Simulation summary

formula & space group & system & theory & remark & result \\
\hline
ordered Cu$_2$HgSiS$_2$Te$_{1.5}$Se$_{0.5}$ & P1 & - & PET-OMat-S (machine-learned potential) & - & bulk modulus 57 GPa \\
Sr$_2$Cu & Pnma & (010)-oriented surface, 8.6 Å slab & r2SCAN meta-GGA & - & surface energy 0.56 J/m² \\
chalcopyrite CdGeAs2 & I-42d & Sn substituting for Cd, 1 in 8 & r2SCAN meta-GGA & doubtful & substitution energy 1.45 eV \\
Co$_4$Ni$_3$Pt$_2$Cu & Cm & - & EAM (force field) & - & transverse speed of sound in a polycrystal 2.245 km/s; elastic Debye temperature 333.0 K \\
SrInClBr$_2$ & P2$_1$/m & (010)-oriented surface, 14.1 Å slab & TASK & - & ionization potential 6.00 eV \\
Ti$_3$TaWC$_5$ & R3m & neutral C-site vacancy (site 4 of 5), vs. pure elements, 40 atoms/cell & r2SCAN meta-GGA & - & formation energy 0.13 eV \\
Zr$_6$RuBi$_2$ & P31m & Ta incorporated on the Zr sublattice (13-fold site), 1 out of 18 & PET-OMAD-S (machine-learned potential) & - & substitution energy 1.41 eV \\
Nb$_4$RhPt$_3$ & P4/mmm & (110)-oriented surface, 9.9 Å slab & r2SCAN meta-GGA & - & work function 4.36 eV \\
majindeite (Mg$_2$Mo$_3$O$_8$) & - & Si incorporated on the Mg sublattice (4-fold site), 1 out of 4 & BEEF-vdW & doubtful: this method may have relaxed the cell to another structure than the given one & substitution energy 1.19 eV \\
IrZnGa & P$\bar{6}$2m & - & optPBE-vdW & - & density of states within about 0.4 eV of the Fermi level 0.367 states/eV per atom \\
Ti$_2$AlC & R3m & (11$\bar{2}$0)-oriented surface, 4.5 Å slab & r2SCAN+D3(BJ)-ATM & - & surface energy 2.78 J/m² \\
Zr2Ni2Sb & - & (100) film, about 10 Å thick (on the ordered crystal's own axes), with Co for the outermost Ni & DFT (PBEsol) & - & work function 3.58 eV \\
Sc$_4$NiCu$_3$ & P4/mmm & (110)-oriented surface, 9.0 Å slab & r2SCAN meta-GGA & - & mean distance to the nearest neighbour 2.618 Å; distance between the film's outermost nuclei 7.053 Å; shortest distance between two atoms 2.520 Å \\
GaAlNAs & P222$_1$ & - & TM & doubtful: it includes the strain energy of another functional's geometry & formation energy -0.34 eV per atom \\
V2FeCoPtNi3 & Imm2 & - & r2SCAN meta-GGA & - & net magnetic moment 0.79 μB per atom \\
AlZn$_5$SeTe$_5$ & Aem2 & middle one of the dopant pairs & AM05 & doubtful: it includes the strain energy of another functional's geometry & interaction energy of the pair (negative for attraction) 0.055 eV \\
Y$_3$NiGa$_3$Sn$_2$ & P$\bar{6}$2m & (10$\bar{1}$0)-oriented surface, 12.4 Å slab & r2SCAN meta-GGA & - & mean distance to the nearest neighbour 2.713 Å; distance between the film's outermost nuclei 10.66 Å; shortest distance between two atoms 2.553 Å \\
CaPtP & P2$_1$3 & - & HSE06 hybrid DFT & - & theoretical band gap 0.00 eV \\
Li2PbGeSe4 & I-42m & neutral Pb-on-Se antisite, 32-atom cell, from the pure elements & DFT-LDA & doubtful: it includes the strain energy of another functional's geometry & formation energy 2.15 eV \\
magnesia (MgO) & - & Au incorporated on the Mg sublattice, 1 out of 16 & LAK & doubtful: it includes the strain energy of another functional's geometry & substitution energy 8.43 eV \\
RuIr$_3$ & P4/mmm & (110)-oriented surface, 7.6 Å slab & HISS & doubtful: it includes the strain energy of another functional's geometry & surface energy 3.77 J/m² \\
Sc$_3$Rh$_4$Cu & R$\bar{3}$m & neutral Sc-on-Rh antisite defect (14-fold site), vs. pure elements, 32 atoms/cell & r2SCAN meta-GGA & - & formation energy 1.80 eV \\
Au3CuIn & - & (100) film, about 8 Å thick (on the ordered crystal's own axes), with Sn for the outermost In & DFT (PBEsol) & - & work function 4.70 eV \\
ScZnIn & P6$_3$mc & neutral Zn interstitial, vs. pure elements, 36 atoms/cell & r2SCAN meta-GGA & - & formation energy 1.18 eV \\